Computed values

According to DFT-r2SCAN, Au_Cu⁰ in L12 Cu3Au (Pm-3m) (supercell of 32 atoms) has a mean outward shift of the defect site's first shell of neighbours of 0.057 Å and a largest shift of a host atom of 0.082 Å.

At the DFT-PBE level, a neutral S vacancy in Zn2SSe (P-4m2) (32-atom cell) shows a mean outward shift of the defect site's first shell of neighbours of -0.041 Å and a largest shift of a host atom of 0.653 Å.

According to DFT-PBEsol, V_Pd⁰ in Li-Pd compound LiPd (P-6m2) (supercell of 36 atoms) has a mean outward shift of the defect site's first shell of neighbours of -0.025 Å and a largest shift of a host atom of 0.064 Å.

According to DFT-PBEsol, a neutral N vacancy (next to 2 In and 4 Sc) in YSc4In2N7 (Cm) (28-atom cell) has a mean outward shift of the defect site's first shell of neighbours of 0.054 Å and a largest shift of a host atom of 0.120 Å.

At the DFT-r2SCAN level, P_Al⁰ (next to 4 P) in Ga4Al2P3As3 (P3m1) (supercell of 36 atoms) shows a mean outward shift of the defect site's first shell of neighbours of 0.031 Å and a largest shift of a host atom of 0.094 Å.

At the DFT-PBEsol level, a neutral Hf vacancy in HfTiO4 (Pc) (24-atom cell) shows a mean outward shift of the defect site's first shell of neighbours of 0.201 Å and a largest shift of a host atom of 0.816 Å.

At the r2SCAN+D3(BJ) level, W_Mo⁰ (site 1 of 3) in tungsten molybdenum sulfide WMo3S8 (Pmm2) (supercell of 24 atoms) shows a mean outward shift of the defect site's first shell of neighbours of -0.001 Å and a largest shift of a host atom of 0.006 Å.

At the DFT-PBEsol level, Sn_Si⁰ (4-fold site) in SnGe3Si2N8 (R3m) (supercell of 28 atoms) shows a mean outward shift of the defect site's first shell of neighbours of 0.173 Å and a largest shift of a host atom of 0.212 Å.

At the DFT-PBE level, a neutral In-on-Sb antisite (site 1 of 2) in In4AsSb3 (P-4m2) (32-atom cell) shows a mean outward shift of the defect site's first shell of neighbours of 0.021 Å and a largest shift of a host atom of 0.090 Å.

According to DFT-PBEsol, V_Ag⁰ (site 1 of 4) in Au-Ag-In compound AuAg9In2 (P4/mmm) (supercell of 24 atoms) has a mean outward shift of the defect site's first shell of neighbours of -0.034 Å and a largest shift of a host atom of 0.103 Å.

According to DFT-PBEsol, Sn_S⁰ in tantalum tin sulfide Ta3SnS6 (P63/mcm) (supercell of 40 atoms) has a mean outward shift of the defect site's first shell of neighbours of 0.074 Å and a largest shift of a host atom of 0.303 Å.

According to DFT-PBE, Ti_Zr⁰ in zirconium titanium silicide ZrTi3Si4 (Pm) (supercell of 32 atoms) has a mean outward shift of the defect site's first shell of neighbours of -0.050 Å and a largest shift of a host atom of 0.074 Å.